First-principles data

| formula | space group | case | functional | remark | result | observed |
|---|---|---|---|---|---|---|
| trigonal Sc<sub>3</sub>PtCu<sub>2</sub> | P-3m1 | - | GGA-PBEsol | - | D<sub>calc</sub> 7.53 g/cm^3; decomposition energy (negative if stable) 1 meV per atom; D(E<sub>F</sub>) 0.64 per eV per atom | - |
| tetragonal Mg<sub>2</sub>Zn<sub>3</sub>SeS<sub>4</sub> | I-4m2 | (1 0 0) surface | r²SCAN | - | surface energy σ 0.6 J/m2 | - |
| CaC<sub>2</sub>-III | C2/m | - | r²SCAN | - | D<sub>calc</sub> 2.19 g/cm^3; decomposition energy (negative if stable) 92 meV per atom | density = 2.17 g/cm³ (III, X-ray density) |
| tetragonal Ba<sub>2</sub>GeO<sub>4</sub> | I4/mmm | - | r2SCAN0 | without LO-TO splitting | ω<sub>max</sub>(Γ) 566 cm^-1 | - |
| monoclinic AlCrCl<sub>6</sub> | C2 | - | Boltzmann equation in r2SCAN+U+rVV10 | - | relative contribution of phonon coherences to the lattice thermal conductivity at 300 K (BTE, r2SCAN+U) 1.96 %; mean fractional phonon linewidth ⟨Γ/ω⟩ at T = 300 K from r²SCAN+U 1.1 % | - |
| Y2VO5 | C2/c | - | HSE06, on the structure from r2SCAN+U, of the electrons alone, at long wavelengths | - | Δn 0.077; refraction index 1.947 | - |
| monoclinic Hg<sub>2</sub>Cd<sub>2</sub>TeSe<sub>3</sub> | C2 | (1 0 1) surface | r2SCAN+rVV10 | - | surface energy σ 0.4 J/m2 | - |
| tetragonal MgPd | P4/mmm | - | r²SCAN | - | magnetic moment 0.0 Bohr magnetons per atom | - |
| Cd2ZnS3 | Imm2 | - | HSE | - | calculated minimum direct energy gap 2.37 eV | - |
| orthorhombic BaTeS<sub>3</sub> | Pnma | - | r2SCAN's bands fitted to HSE06's (with spin-orbit coupling) | - | electronic band gap used (HSE06 hybrid functional, spin-orbit effects included) 2.73 eV | - |
| cubic spinel ZnAl<sub>2</sub>S<sub>4</sub> | - | - | Boltzmann equation in r2SCAN | - | fraction of the phonon thermal conductivity carried by interband tunneling at 300 K (r2SCAN BTE) 4.75 %; κ<sub>L</sub>,max/κ<sub>L</sub>,min at 300 K (r2SCAN, BTE) 1.00; κ<sub>lat</sub> along the lowest-conductivity axis (T = 300 K, r²SCAN) 11.8 W m⁻¹ K⁻¹; mean relative phonon linewidth at 300 K (BTE, r2SCAN) 1.42 %; BTE-calculated mean phonon thermal conductivity κ<sub>ph</sub> at 300 K using the r²SCAN functional 11.78 W m⁻¹ K⁻¹ | - |
| monoclinic Ba<sub>2</sub>(O<sub>2</sub>)F<sub>2</sub> | C2/m | - | HSE | - | calculated minimum direct energy gap 5.03 eV | - |
| rosiaite-type SrSb<sub>2</sub>O<sub>6</sub> | - | (10-11) surface | r²SCAN | - | surface energy σ 1.0 J/m2 | - |
| tetragonal Ba<sub>4</sub>Mg | I4/mmm | - | r2SCAN+rVV10 | - | ΔE<sub>f</sub> 0.0 eV atom⁻¹ | - |
| monoclinic Zn<sub>2</sub>HfO<sub>4</sub> | C2/m | - | phonons at Γ and the response to a field (r2SCAN) | - | ε<sub>static</sub> as supplied to AMSET 15.4; ħω_po 64 meV | - |
| tetragonal RaMnPF | P4/nmm | - | r²SCAN | - | ΔE<sub>f</sub> -2.2 eV atom⁻¹ | - |